Relaxed structures from a DFT study of Cu on Si's site at the C core of the Frank partial of vacancy type in SiC (P63mc)

They can include metastable forms and reference structures, such as a clean host or a free molecule. Learned potentials proposed many of the starting structures, and made any amorphous part.

The defect in the dipole's cell (C360CuSi359, charge -1), relaxed in r2SCAN:
720
Lattice="15.9459 -19.0004 0.0069 16.0182 19.0004 0.1043 0 0 12.3107" pbc="T T T"
Si 17.704 -13.54 0.034
C 17.717 -11.623 0.039
Si 19.481 -8.422 0.047
Si 3.548 0.333 0.028
C 3.565 2.267 0.035
Si 21.267 -10.862 0.062
C 21.26 -8.977 0.056
C 19.493 -6.537 0.055
Si 21.247 -5.858 0.063
C 16.051 -4.064 0.06
C 21.264 -3.993 0.076
Si 17.808 -3.436 0.077
C 17.883 -1.563 0.109
C 12.685 -1.531 0.091
Si 10.953 -0.851 0.106
Si 16.14 -0.938 0.101
Si 21.363 -0.911 0.126
C 10.984 0.906 0.11
C 16.115 0.927 0.126
Cu 8.969 0.954 0.106
Si 14.367 1.539 0.114
Si 5.376 2.976 0.081
C 8.966 2.97 0.091
C 14.28 3.402 0.102
C 19.484 3.421 0.122
Si 10.682 3.732 0.095
Si 21.239 3.987 0.124
Si 16.017 4.051 0.106
C 5.362 4.926 0.068
C 10.688 5.61 0.084
Si 7.119 5.761 0.076
C 21.269 5.847 0.09
C 16.004 5.927 0.092
Si 12.446 6.369 0.086
Si 17.764 6.571 0.092
C 7.127 7.673 0.066
C 12.471 8.253 0.076
Si 10.662 8.68 0.071
Si 19.532 1.551 0.18
C 21.269 0.917 0.271
C 8.069 -3.424 1.321
C 25.258 0.461 1.347
Si 8.013 -5.288 1.417
C 16.764 -16.742 1.536
C 13.228 -14.043 1.52
Si 15.026 -13.488 1.544
C 9.731 -11.117 1.51
Si 13.289 -10.835 1.536
C 13.28 -8.949 1.54
C 7.953 -8.413 1.482
Si 11.529 -8.178 1.517
C 11.55 -6.307 1.515
Si 13.361 -5.852 1.549
C 6.189 -5.686 1.477
Si 9.884 -3.111 1.528
C 2.653 -2.884 1.48
Si 4.496 -2.275 1.48
Si 24.233 -1.103 1.531
Si 0.763 0.332 1.507
Si 27.181 0.527 1.494
C 18.605 -14.176 1.577
Si 20.391 -13.469 1.599
C 15.044 -11.572 1.555
C 20.396 -11.55 1.598
Si 18.606 -10.977 1.582
C 18.604 -9.082 1.582
C 23.932 -8.737 1.6
Si 16.838 -8.453 1.568
Si 22.127 -8.293 1.597
C 16.859 -6.567 1.577
C 22.129 -6.426 1.601
Si 18.622 -5.931 1.594
Si 23.877 -5.705 1.594
C 18.661 -4.06 1.612
C 13.428 -4.005 1.572
C 23.853 -3.885 1.589
Si 15.201 -3.424 1.597
Si 20.407 -3.4 1.62
Si 25.506 -2.974 1.588
C 29.117 -2.934 1.576
C 15.288 -1.56 1.631
Si 13.551 -0.929 1.621
C 4.446 -0.325 1.58
C 30.877 -0.304 1.583
C 13.539 0.915 1.648
Si 11.77 1.485 1.623
C 6.304 2.39 1.632
C 27.358 2.515 1.578
Si 2.643 2.901 1.563
Si 29.179 3.023 1.605
Si 8.049 3.316 1.6
C 11.656 3.31 1.637
C 16.887 3.437 1.647
Si 23.869 3.794 1.569
Si 13.385 3.976 1.636
C 8.015 5.248 1.636
C 23.927 5.637 1.582
C 13.364 5.833 1.627
C 18.635 5.931 1.634
Si 25.749 5.99 1.602
Si 9.767 6.096 1.62
Si 15.116 6.531 1.628
Si 20.41 6.506 1.626
C 9.798 7.986 1.614
Si 7.984 8.383 1.605
C 15.125 8.421 1.616
C 20.419 8.388 1.609
Si 23.994 8.705 1.596
Si 13.331 8.938 1.612
Si 18.659 9.081 1.612
C 13.327 10.841 1.6
C 18.654 10.982 1.6
Si 11.519 11.298 1.595
Si 22.213 11.406 1.594
Si 16.87 11.638 1.599
C 11.507 13.215 1.586
C 16.86 13.563 1.589
Si 13.229 14.088 1.582
Si 18.663 14.188 1.589
Si 14.978 16.757 1.578
C 20.498 -1.54 1.657
C 10.026 -1.294 1.688
Si 18.738 -0.935 1.653
C 18.69 0.928 1.705
Si 16.948 1.56 1.668
C 22.084 3.357 1.668
Si 18.631 4.055 1.655
C 8.808 -0.354 1.865
Si 22.161 1.513 1.85
C 7.5 -0.808 2.057
Si 6.142 0.472 2.075
Si 7.243 -2.594 2.803
Si 24.472 1.271 2.829
C 14.029 -16.693 3.041
Si 8.862 -7.887 3.02
C 8.867 -6.006 2.983
Si 5.341 -4.945 3.017
C 5.382 -2.994 2.997
Si 15.86 -16.092 3.071
C 15.905 -14.167 3.085
Si 17.703 -13.54 3.11
Si 12.377 -13.307 3.058
C 17.717 -11.623 3.116
C 12.386 -11.398 3.071
Si 15.944 -10.968 3.098
Si 21.263 -10.86 3.141
Si 10.64 -10.591 3.052
C 15.946 -9.075 3.102
C 21.259 -8.976 3.134
C 10.614 -8.709 3.051
Si 14.19 -8.379 3.084
Si 19.48 -8.421 3.125
Si 24.807 -8.035 3.138
C 14.218 -6.504 3.09
C 19.492 -6.536 3.132
C 24.811 -6.163 3.133
Si 15.998 -5.933 3.114
Si 21.247 -5.857 3.14
Si 10.695 -5.627 3.053
Si 26.532 -5.267 3.131
C 16.052 -4.064 3.135
C 10.764 -3.78 3.076
Si 12.586 -3.369 3.113
Si 23 -3.312 3.126
C 26.501 -3.337 3.126
Si 28.164 -2.335 3.109
C 23.161 -1.416 3.099
C 1.669 -0.313 3.052
C 28.054 -0.273 3.06
Si 3.486 0.322 3.101
Si 29.95 0.355 3.114
C 3.556 2.269 3.11
Si 5.362 3.018 3.15
C 24.689 3.088 3.09
Si 26.536 3.317 3.121
C 5.352 4.945 3.142
C 26.596 5.236 3.141
Si 23.069 6.319 3.13
C 23.075 8.189 3.134
Si 10.661 8.68 3.149
Si 21.324 8.951 3.145
C 10.671 10.565 3.137
C 21.314 10.84 3.136
C 15.984 10.983 3.14
Si 14.184 11.552 3.136
Si 19.552 11.592 3.138
C 14.16 13.494 3.124
C 19.55 13.513 3.129
Si 15.943 14.191 3.126
C 15.91 16.119 3.119
Si 17.736 16.759 3.128
C 21.264 -3.993 3.153
Si 17.809 -3.436 3.152
C 17.884 -1.564 3.184
C 12.736 -1.542 3.174
Si 11.035 -0.913 3.188
Si 16.141 -0.939 3.172
Si 21.363 -0.911 3.203
C 11.03 0.882 3.199
C 16.116 0.927 3.2
Si 9.223 0.997 3.189
Si 14.37 1.54 3.181
C 8.96 2.851 3.176
C 14.282 3.402 3.177
C 19.484 3.421 3.199
Si 10.718 3.732 3.17
Si 21.239 3.987 3.201
Si 16.019 4.051 3.182
C 10.679 5.598 3.165
Si 7.109 5.774 3.156
C 21.269 5.846 3.168
C 16.004 5.927 3.17
Si 12.449 6.366 3.163
Si 17.764 6.571 3.169
C 7.123 7.679 3.151
C 12.469 8.249 3.154
C 17.771 8.465 3.154
Si 15.994 9.078 3.152
C 21.269 0.917 3.348
Si 19.532 1.551 3.256
C 8.057 -3.399 4.411
C 25.257 0.461 4.424
Si 8.012 -5.274 4.502
Si 6.115 0.455 4.477
C 16.763 -16.743 4.616
C 13.227 -14.044 4.598
Si 15.025 -13.488 4.621
C 15.044 -11.572 4.632
C 9.731 -11.118 4.588
Si 13.289 -10.836 4.614
C 13.281 -8.949 4.617
Si 16.837 -8.453 4.646
C 7.953 -8.415 4.56
Si 11.531 -8.18 4.595
C 11.554 -6.309 4.594
Si 13.365 -5.855 4.628
C 6.191 -5.685 4.555
Si 9.867 -3.079 4.596
C 2.643 -2.89 4.556
Si 4.481 -2.28 4.557
Si 24.232 -1.103 4.608
C 4.378 -0.334 4.649
Si 0.762 0.333 4.593
Si 27.181 0.527 4.572
Si 2.641 2.902 4.643
Si 23.869 3.793 4.647
C 18.602 -14.176 4.656
Si 20.386 -13.469 4.683
C 20.394 -11.551 4.678
Si 18.604 -10.977 4.66
C 18.604 -9.081 4.66
C 23.933 -8.736 4.679
Si 22.127 -8.292 4.674
C 16.859 -6.566 4.654
C 22.129 -6.426 4.678
Si 18.622 -5.931 4.671
Si 23.877 -5.705 4.672
C 18.661 -4.06 4.689
C 13.436 -4.009 4.652
C 23.853 -3.885 4.667
Si 15.209 -3.427 4.676
Si 20.407 -3.4 4.698
Si 25.506 -2.974 4.666
C 29.116 -2.934 4.654
C 15.307 -1.563 4.711
C 20.498 -1.541 4.734
C 10.02 -1.241 4.732
Si 13.582 -0.933 4.707
Si 18.738 -0.936 4.729
C 30.876 -0.305 4.664
C 13.563 0.912 4.726
Si 11.817 1.486 4.726
Si 16.949 1.559 4.744
C 6.283 2.424 4.71
C 27.357 2.515 4.655
Si 29.178 3.023 4.683
Si 8.017 3.315 4.708
C 11.664 3.304 4.715
C 16.887 3.436 4.725
C 22.083 3.357 4.746
Si 13.397 3.978 4.714
Si 18.631 4.054 4.733
C 8.02 5.226 4.699
C 23.927 5.637 4.66
C 13.365 5.833 4.705
C 18.635 5.931 4.712
Si 25.748 5.99 4.679
Si 9.77 6.094 4.699
Si 15.119 6.531 4.706
Si 20.41 6.506 4.704
C 9.798 7.982 4.691
Si 7.984 8.386 4.684
C 15.125 8.42 4.694
C 20.418 8.388 4.688
Si 23.994 8.704 4.674
Si 13.33 8.937 4.69
Si 18.659 9.08 4.691
C 13.327 10.84 4.678
C 18.653 10.981 4.68
Si 11.519 11.298 4.673
Si 22.215 11.407 4.673
Si 16.869 11.637 4.678
C 11.507 13.215 4.664
C 16.857 13.56 4.668
Si 13.229 14.087 4.661
Si 18.659 14.185 4.667
Si 14.977 16.756 4.657
C 8.79 -0.203 4.823
C 18.69 0.928 4.782
Si 22.16 1.513 4.928
C 7.439 -0.717 5.1
Si 7.243 -2.489 5.872
Si 24.472 1.271 5.907
C 14.028 -16.693 6.119
Si 15.858 -16.091 6.149
Si 12.377 -13.308 6.136
C 12.386 -11.399 6.149
Si 10.64 -10.592 6.129
C 10.615 -8.711 6.128
Si 8.865 -7.888 6.095
C 8.872 -6.008 6.056
Si 10.696 -5.619 6.123
Si 5.35 -4.929 6.092
C 10.765 -3.763 6.137
C 5.39 -2.969 6.071
C 1.686 -0.309 6.139
C 28.052 -0.273 6.138
C 15.903 -14.167 6.163
Si 17.701 -13.539 6.189
C 17.715 -11.622 6.194
Si 15.943 -10.968 6.176
Si 21.264 -10.862 6.217
C 15.946 -9.075 6.18
C 21.26 -8.977 6.211
Si 14.191 -8.379 6.162
Si 19.48 -8.422 6.203
Si 24.808 -8.034 6.216
C 14.22 -6.506 6.169
C 19.493 -6.536 6.21
C 24.811 -6.163 6.211
Si 15.999 -5.934 6.193
Si 21.247 -5.857 6.218
Si 26.532 -5.267 6.209
C 16.055 -4.065 6.214
C 21.263 -3.992 6.231
Si 12.591 -3.367 6.186
Si 17.812 -3.436 6.231
Si 23 -3.312 6.204
C 26.501 -3.337 6.204
Si 28.164 -2.335 6.187
C 12.744 -1.54 6.242
C 23.16 -1.416 6.177
Si 11.042 -0.908 6.246
Si 3.524 0.332 6.183
Si 29.947 0.355 6.192
C 3.558 2.27 6.189
Si 5.363 2.988 6.234
C 24.689 3.087 6.168
Si 26.536 3.317 6.199
C 5.352 4.933 6.223
C 26.596 5.235 6.219
C 10.68 5.594 6.241
Si 7.108 5.762 6.232
C 21.269 5.846 6.246
C 16.005 5.927 6.248
Si 23.069 6.32 6.208
Si 12.451 6.366 6.242
Si 17.765 6.571 6.248
C 7.125 7.67 6.222
C 12.469 8.248 6.231
C 23.075 8.19 6.212
C 17.771 8.465 6.232
Si 10.661 8.68 6.227
Si 21.324 8.952 6.223
Si 15.994 9.078 6.231
C 10.671 10.564 6.214
C 21.314 10.841 6.214
C 15.984 10.983 6.219
Si 14.184 11.552 6.214
Si 19.554 11.596 6.215
C 14.16 13.495 6.202
C 19.556 13.521 6.205
Si 15.943 14.192 6.204
C 15.911 16.121 6.198
Si 17.738 16.764 6.207
C 17.89 -1.565 6.263
Si 16.15 -0.94 6.255
Si 21.362 -0.912 6.281
C 11.051 0.888 6.275
C 16.122 0.926 6.28
Si 9.241 0.992 6.321
Si 14.381 1.54 6.267
Si 19.531 1.551 6.334
C 8.962 2.841 6.257
C 14.284 3.401 6.256
C 19.484 3.421 6.277
Si 10.722 3.73 6.253
Si 21.239 3.987 6.279
Si 16.022 4.052 6.261
C 21.268 0.917 6.426
C 8.074 -3.42 7.459
C 25.257 0.46 7.502
C 7.954 -8.411 7.638
C 6.193 -5.681 7.63
Si 8.018 -5.282 7.572
C 2.65 -2.882 7.635
Si 4.491 -2.269 7.626
C 16.762 -16.742 7.692
C 18.601 -14.174 7.732
C 13.227 -14.043 7.676
Si 15.025 -13.488 7.7
C 15.044 -11.572 7.711
C 9.731 -11.117 7.665
Si 18.603 -10.975 7.737
Si 13.289 -10.835 7.692
C 18.604 -9.08 7.737
C 13.28 -8.948 7.695
Si 16.837 -8.452 7.724
Si 11.53 -8.178 7.67
C 16.859 -6.566 7.733
C 11.553 -6.306 7.667
Si 13.365 -5.855 7.705
Si 18.622 -5.931 7.75
Si 23.877 -5.705 7.75
C 13.435 -4.009 7.727
C 23.853 -3.885 7.744
Si 9.879 -3.084 7.665
Si 25.506 -2.974 7.744
C 29.116 -2.934 7.732
Si 24.232 -1.103 7.686
C 4.433 -0.317 7.728
C 30.875 -0.304 7.741
Si 0.759 0.333 7.665
Si 27.181 0.527 7.65
C 27.357 2.515 7.733
Si 2.639 2.904 7.719
Si 23.869 3.793 7.725
C 23.927 5.637 7.737
Si 22.215 11.409 7.749
C 11.507 13.215 7.742
C 16.861 13.563 7.745
Si 13.229 14.088 7.738
Si 18.664 14.19 7.743
Si 14.977 16.757 7.735
Si 20.383 -13.464 7.755
C 20.392 -11.548 7.753
C 23.933 -8.735 7.754
Si 22.127 -8.292 7.752
C 22.129 -6.426 7.756
C 18.661 -4.06 7.768
Si 15.209 -3.428 7.754
Si 20.408 -3.4 7.777
C 15.308 -1.563 7.788
C 20.498 -1.541 7.813
C 10.056 -1.248 7.793
Si 13.583 -0.933 7.786
Si 18.738 -0.936 7.81
C 8.847 -0.211 7.836
C 13.568 0.911 7.807
Si 11.823 1.484 7.816
Si 16.95 1.559 7.826
C 6.296 2.403 7.778
Si 29.178 3.023 7.761
Si 8.022 3.314 7.795
C 11.665 3.302 7.794
C 16.887 3.436 7.803
C 22.083 3.357 7.823
Si 13.398 3.978 7.795
Si 18.632 4.054 7.811
C 8.02 5.225 7.773
C 13.365 5.832 7.783
C 18.635 5.931 7.79
Si 25.748 5.99 7.757
Si 9.77 6.094 7.779
Si 15.119 6.531 7.784
Si 20.41 6.506 7.782
C 9.797 7.982 7.766
Si 7.984 8.386 7.757
C 15.125 8.42 7.772
C 20.419 8.389 7.765
Si 23.994 8.706 7.752
Si 13.33 8.937 7.769
Si 18.659 9.082 7.768
C 13.327 10.84 7.755
C 18.654 10.983 7.757
Si 11.519 11.298 7.751
Si 16.871 11.639 7.755
C 18.691 0.928 7.861
C 7.506 -0.75 7.998
Si 22.16 1.513 8.006
Si 6.134 0.478 8.171
Si 7.267 -2.56 8.903
Si 24.472 1.271 8.985
C 8.867 -6.001 9.138
C 5.402 -2.964 9.14
C 14.029 -16.692 9.197
Si 15.86 -16.091 9.228
C 15.905 -14.167 9.242
Si 12.377 -13.307 9.213
C 12.385 -11.398 9.226
Si 10.639 -10.59 9.207
C 10.614 -8.708 9.205
Si 14.19 -8.378 9.24
Si 8.863 -7.884 9.175
C 14.218 -6.504 9.247
Si 10.696 -5.623 9.198
Si 5.352 -4.932 9.168
C 10.766 -3.773 9.21
C 1.675 -0.311 9.211
C 28.054 -0.273 9.216
C 24.689 3.088 9.245
Si 17.703 -13.54 9.268
C 17.717 -11.622 9.273
Si 15.944 -10.968 9.254
Si 21.263 -10.859 9.293
C 15.946 -9.075 9.258
C 21.258 -8.975 9.289
Si 19.48 -8.421 9.281
Si 24.807 -8.035 9.294
C 19.492 -6.536 9.288
C 24.811 -6.163 9.288
Si 15.998 -5.933 9.272
Si 21.247 -5.857 9.296
Si 26.532 -5.267 9.287
C 16.052 -4.064 9.294
C 21.264 -3.992 9.309
Si 12.591 -3.37 9.265
Si 17.809 -3.436 9.31
Si 23 -3.312 9.282
C 26.501 -3.337 9.281
Si 28.164 -2.335 9.265
C 17.885 -1.564 9.344
C 12.75 -1.545 9.32
C 23.161 -1.416 9.255
Si 11.056 -0.916 9.323
Si 16.142 -0.939 9.338
Si 3.493 0.328 9.257
Si 29.95 0.355 9.271
C 3.557 2.273 9.263
C 8.96 2.836 9.333
Si 5.358 3.027 9.31
Si 26.536 3.317 9.277
C 14.283 3.401 9.335
Si 10.72 3.728 9.336
Si 16.02 4.051 9.34
C 5.351 4.95 9.291
C 26.596 5.236 9.297
C 10.678 5.595 9.317
Si 7.108 5.778 9.304
C 21.269 5.846 9.323
C 16.005 5.927 9.326
Si 23.069 6.32 9.285
Si 12.449 6.365 9.321
Si 17.765 6.571 9.325
C 7.123 7.681 9.291
C 12.469 8.249 9.309
C 23.075 8.19 9.289
C 17.771 8.466 9.31
Si 10.661 8.681 9.304
Si 21.324 8.953 9.3
Si 15.994 9.079 9.308
C 10.671 10.565 9.291
C 21.315 10.844 9.291
C 15.984 10.985 9.296
Si 14.184 11.552 9.292
Si 19.555 11.597 9.293
C 14.161 13.495 9.279
C 19.557 13.524 9.282
Si 15.945 14.193 9.282
C 15.913 16.121 9.276
Si 17.74 16.762 9.284
Si 21.362 -0.912 9.359
C 11.046 0.877 9.353
C 16.12 0.926 9.36
Si 9.241 0.981 9.423
Si 14.376 1.539 9.353
Si 19.531 1.551 9.413
C 19.484 3.421 9.355
Si 21.239 3.987 9.357
C 21.269 0.917 9.504
C 8.056 -3.371 10.55
Si 6.173 0.484 10.603
C 25.257 0.461 10.58
C 9.73 -11.117 10.743
C 7.952 -8.414 10.714
Si 11.53 -8.178 10.749
C 11.551 -6.306 10.745
C 6.192 -5.677 10.709
Si 8.008 -5.261 10.651
Si 9.882 -3.105 10.741
C 2.657 -2.883 10.711
Si 4.499 -2.267 10.71
Si 0.768 0.333 10.75
Si 27.181 0.527 10.728
C 16.765 -16.742 10.772
C 18.606 -14.176 10.812
C 13.227 -14.043 10.753
Si 15.026 -13.488 10.777
Si 20.392 -13.471 10.841
C 15.044 -11.572 10.788
C 20.397 -11.552 10.833
Si 18.606 -10.978 10.815
Si 13.289 -10.835 10.769
C 18.604 -9.082 10.815
C 13.28 -8.948 10.773
C 23.932 -8.736 10.832
Si 16.838 -8.453 10.802
Si 22.127 -8.292 10.83
C 16.859 -6.567 10.811
C 22.129 -6.426 10.834
Si 13.362 -5.852 10.785
Si 18.622 -5.931 10.828
Si 23.877 -5.705 10.827
C 18.661 -4.06 10.846
C 13.43 -4.006 10.81
C 23.853 -3.885 10.822
Si 15.203 -3.425 10.834
Si 25.506 -2.974 10.821
C 29.117 -2.933 10.81
C 10.037 -1.283 10.844
Si 24.233 -1.103 10.764
C 4.425 -0.32 10.798
C 8.827 -0.341 10.814
C 30.88 -0.304 10.821
C 27.357 2.515 10.811
Si 2.645 2.901 10.801
Si 29.178 3.023 10.838
Si 23.869 3.794 10.802
C 8.013 5.252 10.831
C 23.927 5.637 10.815
Si 25.748 5.99 10.835
C 9.798 7.987 10.842
Si 7.984 8.383 10.835
C 15.125 8.421 10.849
C 20.418 8.389 10.842
Si 23.993 8.705 10.828
Si 13.331 8.938 10.846
Si 18.659 9.082 10.846
C 13.327 10.841 10.832
C 18.655 10.984 10.834
Si 11.519 11.298 10.829
Si 22.216 11.411 10.828
Si 16.871 11.639 10.833
C 11.507 13.215 10.819
C 16.862 13.564 10.822
Si 13.229 14.088 10.816
Si 18.665 14.191 10.822
Si 14.979 16.757 10.813
Si 20.407 -3.4 10.854
C 15.292 -1.56 10.872
C 20.498 -1.541 10.891
Si 13.558 -0.929 10.879
Si 18.737 -0.936 10.888
C 13.55 0.915 10.885
C 18.69 0.928 10.94
Si 11.785 1.483 10.916
Si 16.948 1.559 10.905
C 6.284 2.429 10.853
Si 8.041 3.328 10.896
C 11.661 3.308 10.871
C 16.886 3.436 10.882
C 22.084 3.357 10.901
Si 13.388 3.976 10.872
Si 18.631 4.054 10.889
C 13.364 5.833 10.861
C 18.635 5.931 10.867
Si 9.767 6.098 10.856
Si 15.117 6.531 10.862
Si 20.41 6.506 10.86
Si 22.161 1.513 11.083
C 7.551 -0.642 11.33
Si 7.275 -2.511 12.057
Si 24.472 1.271 12.063
Si 8.862 -7.887 12.249
C 8.865 -6.006 12.208
Si 5.354 -4.928 12.249
C 5.407 -2.96 12.229
C 14.029 -16.692 12.274
Si 15.86 -16.091 12.305
C 15.905 -14.167 12.319
Si 12.377 -13.307 12.291
C 12.386 -11.398 12.304
Si 15.944 -10.968 12.331
Si 10.64 -10.591 12.284
C 15.946 -9.075 12.335
C 10.614 -8.708 12.283
Si 14.19 -8.378 12.317
C 14.218 -6.504 12.325
Si 15.997 -5.933 12.349
Si 10.693 -5.626 12.279
C 10.757 -3.777 12.295
Si 12.575 -3.355 12.344
Si 28.164 -2.335 12.342
C 23.161 -1.416 12.333
C 1.702 -0.309 12.292
C 28.053 -0.273 12.293
Si 29.948 0.355 12.347
C 24.689 3.088 12.323
Si 24.807 -8.035 12.371
C 24.811 -6.164 12.366
Si 26.532 -5.267 12.364
Si 23 -3.313 12.359
C 26.501 -3.337 12.359
Si 26.536 3.317 12.354
C 26.596 5.236 12.374
Si 23.069 6.32 12.363
C 23.075 8.19 12.367
C 17.771 8.465 12.387
Si 21.324 8.952 12.377
Si 15.994 9.078 12.385
C 10.671 10.565 12.369
C 21.314 10.842 12.368
C 15.984 10.984 12.373
Si 14.184 11.552 12.369
Si 19.556 11.597 12.371
C 14.161 13.496 12.357
C 19.559 13.525 12.361
Si 15.945 14.193 12.359
C 15.916 16.123 12.353
Si 17.746 16.765 12.362
